Formula, Symmetry, System, Functional, Remark, Result
C4CrHfTi2, "C2/m, #12", -, r2SCAN+rVV10, doubtful: it includes the strain energy of another functional's geometry, formation energy -0.7 eV per atom
IrNi3Si5Ti3, "R3m, #160", (0001) in-plane biaxial strain of +1%, PET-OMat-S (machine-learned potential), -, volume 15 Å³ per atom
BiISe, "P2_1/m, #11", (100) in-plane biaxial strain of +0.5%, r2SCAN+D3(BJ), -, longest distance from I to its first shell of neighbours 3.334 Å; strain normal to the (100) plane -0.672 %
F2O6P2Pb, "P-3, #147", -, DFT-LDA, doubtful, hole mass (harmonic mean over directions) 5.271 m_e
AgAlGeS4, I-4, +1% uniaxial strain along [001], DFT (PBEsol), -, lattice constant a 5.568 Å; lattice constant c 9.910 Å; density 3.629 g/cm³; mean distance to the nearest neighbour 2.282 Å; shortest distance from S to its first shell of neighbours 2.242 Å; longest distance from S to its first shell of neighbours 2.492 Å
C10H10Cl2HgN6O2, "P-1, #2", -, rVV10, -, formation energy -0.3 eV per atom
CdKRbTe, "F-43m, #216", -, DFT (PBEsol), -, bulk modulus 16 GPa
Fe2Pd8Pt, "C2/m, #12", -, DFT (r2SCAN), -, density 11.95 g/cm³; mean distance to the nearest neighbour 2.638 Å; lattice constant a 13.85 Å; lattice constant b 3.920 Å; lattice constant c 6.213 Å; β of the conventional cell 107.3 °